Task: estimate the HSE06 with spin-orbit coupling result for Tl3PTeSe2 (Cm).
Answer: conduction-band-edge spin splitting calculated with HSE06 42 meV, HSE06 band-gap energy (SOC included) 0.93 eV, fraction of the valence-band-edge spin texture along a single axis (HSE06) 88 %, VB-edge spin splitting Δ_v from HSE06 13 meV, VBM Rashba splitting coefficient calculated with HSE06 0.37 eV Å and difference between the minimum direct gap and the fundamental gap (HSE06+SOC) 0.16 eV

Task: estimate the HSE06 with spin-orbit coupling result for Ag2Bi2SeS3 (Imm2).
Answer: conduction-band-edge spin splitting calculated with HSE06 101 meV, HSE06 band-gap energy (SOC included) 0.06 eV, VB-edge spin splitting Δ_v from HSE06 30 meV, difference between the minimum direct gap and the fundamental gap (HSE06+SOC) 0.03 eV and valley splitting at the valence band maximum (HSE06) 0.000 meV